r2SCAN+rVV10 run on amorphous SiO2 with 4.1 OH per nm², reaction O-H* + Ru(EtCp)2 → O-Ru(EtCp)* + EtCpH (Ru(EtCp)2 = bis(ethylcyclopentadienyl)ruthenium) at a full inhibitor layer of tris(dimethylamino)(methyl)silane (bound by SiMe(NMe2)3 + H* → SiC5H15N2* + C2H7N; 1.4 per nm²), 1.45 nm² cell (remark: one patch of a glass that a learned potential made; the slab has a lower form) finished: TS bond length of the reacting H–C pair = 1.36 Å, TS bond length of the reacting Ru–O pair = 2.26 Å, TS bond length of the reacting O–H pair = 1.22 Å, shortest reacting Ru–C bond distance in the transition-state structure, of 5 = 2.18 Å, TS Ru–C distance (reacting, longest of 5) = 2.93 Å